Calculated properties

- anti-Th3P4-type La4Bi3: r2SCAN+rVV10 E_form -1.1 eV per atom
- Ti7C (R3m): DFT (r2SCAN) calculated density 4.55 g cm⁻³, energy above the convex hull of competing phases 39 meV atom⁻¹, E_coh 5.29 eV per atom, density of states at the Fermi level 0.68 per eV per atom